Calculated properties

## amorphous Si3N4 surface terminated with 4.3 NH2 and 4.3 NH groups per nm², band of the N-H stretch of weakly hydrogen-bonded NH bonded to two Si (one mode per cell) at the reacting site after the step N-H* + Hf(NMe2)4 → N-Hf(NMe2)3* + HNMe2, 1.2 nm² cell
rev-vdW-DF2 results
remark: such values missed their lab check in r2SCAN+rVV10; one small patch, and a learned potential made the glass; the product may have lower forms
harmonic vibrational frequency: 3490 cm^-1

## diamond(100)-(2×1), with one H on each dimer atom, etch step Cl2(g) → 2 Cl (near the surface, with no covalent bond to it), with none of the surface's bonds parted (the first reaction of Cl2 near the C-C dimer bond of (*C)2(*CH)CH), 1.01 nm² cell
HSE06-D3(BJ)//r²SCAN+rVV10 with a CCSD(T) cluster correction results
remark: not checked against measurements
reactant adsorption energy before reaction (negative means binding): -0.21 eV